With r2SCAN+rVV10, we obtain for the band of the skeletal bend at CH bonded to two C and Ru (mixed with the bend of CH bonded to two C and Ru; skeletal bend at Ru bonded to five C and two O; one mode per cell) at the reacting site before the step O-H* + O-Ru(C5H5)* → (O)2Ru* + CpH (earlier: RuCp2 binds at O-H and loses Cp as CpH) on amorphous SiO2 with 4.1 OH per nm² (1.5 nm² cell) (remark: such values missed their lab check in r2SCAN+rVV10; one small patch, and a learned potential made the glass) a harmonic wavenumber of 828 cm-1.
With HSE06 at r2SCAN's lattice, we obtain for the Ti–N complex (Ti$_{Hf}$–N$_{O}$) in polar orthorhombic HfO$_2$ [#29] (charge +3, at a 3-fold site of O, C1 symmetry, local vibrational mode: the only one) (remark: its lab check passed, but had no case like this; the structure may be metastable in r2SCAN) a harmonic wavenumber of 1000 cm-1.
Calculations on the band of the O-H stretch of hydrogen-bonded OH bonded to two Al (the lower in wavenumber of 2 such; one mode per cell) at the reacting site before the step O-H* + HfCl4 → O-HfCl3* + HCl on amorphous Al2O3 with 7.2 OH per nm² (1.1 nm² cell) with PBEsol (remark: such values missed their lab check in r2SCAN+rVV10; one small patch, and a learned potential made the glass; other bonds also changed, which the equation doesn't show) yield a harmonic wavenumber of 3130 cm-1.
With r2SCAN+rVV10, we obtain for a gain peak (mostly the antisymmetric C-H stretch of CH2 bonded to C and Si) in the infrared difference spectrum (after less before, reacting groups only, field normal to the surface, 20 cm-1 line width) of the step N-H* + Si(nPr)(OMe)3 → N-Si(nPr)(OMe)2* + MeOH on NH$_2$/NH-terminated β-Si$_3$N$_4$(0001) (6.0 NH$_2$ nm⁻², 6.0 NH nm⁻²) (slab model with a cell area of 1.5 nm²) (remark: such values missed their lab check in r2SCAN+rVV10; the product may have lower forms) a harmonic wavenumber of 3013 cm-1.
Calculations on the Si–Cd complex (Si$_{Ga}$–Cd$_{Ga}$) in wurtzite GaN [#186] (charge 0, C1 symmetry, local vibrational mode: the 3rd highest of 10 found about its light atoms, mainly a stretch of N-Si) with HSE06 at r2SCAN's lattice (remark: the defect has a further local mode, which wasn't calculated; may lie within the host's longitudinal optical band) yield a harmonic wavenumber of 774 cm-1.
With PBEsol, we obtain for B on Ge's site next to interstitial F in diamond-cubic Ge [Fd-3m] (at the measured lattice, charge 0, Cs symmetry, local vibrational mode: the highest of 4, mainly a stretch of F-B) a harmonic wavenumber (64-site cell, one k-point) of 743 cm-1.
Calculations on the band of the Ga-O stretch of O bonded to Ga and Mo (mixed with the Mo-O stretch of O bonded to Ga and Mo; the higher in wavenumber of 2 such; one mode per cell) at the reacting site after the step O-H* + O-MoO2Cl* → (O)2MoO2* + HCl (earlier: MoO2Cl2 binds at O-H and loses Cl as HCl) on amorphous InGaZnO$_4$ with a surface OH density of 6.9 nm⁻² (slab model with a cell area of 1.2 nm²) with r2SCAN+rVV10 (remark: such values missed their lab check in r2SCAN+rVV10; one small patch, and a learned potential made the glass; the product may have lower forms) yield a harmonic wavenumber of 532 cm-1 and a harmonic wavenumber with D in place of H of 531 cm-1.
Calculations on the band of the Si-O stretch of O bonded to Mo and Si (mixed with the Mo-O stretch of O bonded to Mo and Si; one mode per cell) at the reacting site after the step O-H* + MoO2Cl2 → O-MoO2Cl* + HCl on Si(100)-(2×1) with 0.5 ML OH and 0.5 ML H (one of each on every dimer, OH all on one side of the row) (slab model with a cell area of 1.2 nm²) with PBEsol (remark: the product may have lower forms) yield a harmonic wavenumber of 848 cm-1.